{"compound": "amorphous InGaZnO4", "system": "O atom (neighbours Zn at 1.92 Å (which has 4 O), Zn at 2.03 Å (4 O), In at 2.17 Å (6 O), In at 2.23 Å (6 O); 2.58 Å from the defect) at an O vacancy holding one H (charge +1; as H on metal; the missing O was bonded to 1 Ga and 2 Zn; nearest metals Ga at 1.7 Å, Zn at 2.2 Å, Zn at 2.3 Å, Ga at 3.2 Å and Ga at 3.4 Å)", "method": "HSE06 on r²SCAN geometries", "remark": "such values missed their lab check; a learned potential made the glass", "C_Q(¹⁷O) [MHz]": 2.23, "asymmetry parameter of the nuclear quadrupole interaction": 0.25}